RPBE + transition-state theory with r2SCAN vibrations predicts that Si surface vacancy on C49 TiSi2(010) (Si-terminated) (ideal surface with the energetically preferred termination) (remark: the same calculation in r2SCAN missed its lab check on pure metals' adatoms; this ideal face wouldn't be stable in equilibrium) has a log10 of the [100]-direction defect diffusion coefficient in cm²/s at 300 °C of -6.1, a log10 of the surface mass-transport diffusivity δD (cm³/s) at 100 °C along [100], stoichiometric crystal of -22.7, a log10 of the surface mass-transport diffusivity δD (cm³/s) at 300 °C along [100], stoichiometric crystal of -18.9 and a log10 of the surface mass-transport diffusivity δD (cm³/s) at 400 °C along [100], stoichiometric crystal of -17.9.